| Crystal | Case | Functional | Remark | Result |
|---|---|---|---|---|
| TiN(100) with each replaced N exchanged for 3 Cl, 2.8 per nm², starting from the bare surface | recoil ejection of Ti from the surface, kick along the outward normal to the Ti atom, which has 1 Ti-N and 4 Ti-Cl bonds to the surface and lies 0.48 Å below the highest atom, 0.71 nm² cell at 0 K | PBEsol on r2SCAN geometries | not checked against measurements; the free atom's calculated spin isn't the real one's | unrelaxed removal energy of neutral Ti (all atoms fixed) 11.09 eV |
| β-Si3N4(10-10) with 4.5 NH2 and 4.5 NH per nm² | recoil ejection of N from the surface, kick along the outward normal to the N atom, which has 3 N-Si bonds to the surface and lies 2.70 Å below the highest atom, 1.32 nm² cell at 0 K | PBEsol on r2SCAN geometries | not checked against measurements | unrelaxed removal energy of neutral N (all atoms fixed) 11.41 eV |